DFT (PBEsol) predicts that a (100) slab of ScAg2 (around 7 angstroms thick, outermost silver swapped out for magnesium) has a work function of 3.61 eV.